Within r2SCAN on HSE06 geometries, a Cl-for-O substitution complexed with the O self-interstitial in corundum (Al₂O₃) (charge 0, spin 1/2, about C1 symmetry, nucleus: O with 3 Al at 1.81 to 1.98 Å and 1 O at 1.86 Å, part of the defect, 1.86 Å from the atom with the most spin) (remark: this charge is never the stable one; in a test radical the isotropic part was over 25% off the all-electron value) is found to have an isotropic part of the ¹⁷O hyperfine tensor of -91.9 MHz and a ¹⁷O anisotropic hfi parameter (A∥ − a)/2 of -80.7 MHz. A Ga-for-Zr substitution complexed with a Sc-for-Zr substitution in monoclinic ZrO₂ (charge -1, spin 1/2, about C1 symmetry, nucleus: O with 3 Zr at 2.05 to 2.20 Å, 2.73 Å from the atom with the most spin) was studied in HSE06 (remark: this charge is never the stable one), where its isotropic part of the ¹⁷O hyperfine tensor equals -9.84 MHz, its ¹⁷O anisotropic hfi parameter (A∥ − a)/2 equals -7.52 MHz, its spin-up minus spin-down electron count in the atom's Voronoi cell equals 0.042 electrons, its integrated s spin density inside the atomic PAW sphere equals 0.002 electrons and its spin-up minus spin-down p occupation in the atom's PAW sphere equals 0.038 electrons. Interstitial O next to interstitial O in HfO2 [Pca21] (charge +1, spin 1/2, about C1 symmetry, nucleus: O with 1 O at 1.32 Å and 2 Hf at 2.15 to 2.18 Å, part of the defect and with the most spin) was studied in DD-PBE0 on HSE06 geometries (remark: this charge is never the stable one; the electron may be partly the host's own), where its isotropic part of the ¹⁷O hyperfine tensor equals -43.4 MHz, its ¹⁷O anisotropic hfi parameter (A∥ − a)/2 equals -92.5 MHz and its spin-up minus spin-down electron count in the atom's Voronoi cell equals 0.508 electrons.